DFT results

Within hybrid DFT (HSE06), ordered Cd0.5Mg0.5Se (Cmc2_1) (remark: doubtful: the result may have an error that comes from the set-up or the analysis) is found to have an average distance from the Se site to its first coordination shell of 2.583 angstrom.
HfSi3Se8 (C2/m) was studied in DFT (r2SCAN) (remark: doubtful: the result may have an error that comes from the set-up or the analysis), where its average distance from the Se site to its first coordination shell equals 2.500 angstrom.
Within DFT (r2SCAN), Ba3TaSe6 (C2/m) is found to have an average distance from the Se site to its first coordination shell of 2.572 angstrom.
KH2PO3Se (Cm) was studied in DFT (r2SCAN), where its average distance from the Se site to its first coordination shell equals 2.127 angstrom.
Within r²SCAN+D3(BJ), C7H5BrSe2 (P2_1) is found to have an average distance from the Se site to its first coordination shell of 1.728 angstrom.
Within hybrid DFT (HSE06), SrAuSe2 (C2/m) is found to have an average distance from the Se site to its first coordination shell of 2.501 angstrom.
Within DFT (PBEsol), CuInW2Se8 (C2/c) is found to have an average distance from the Se site to its first coordination shell of 2.550 angstrom.
Within DFT (r2SCAN), Ga4NbSe8 (C2/m) is found to have an average distance from the Se site to its first coordination shell of 2.553 angstrom.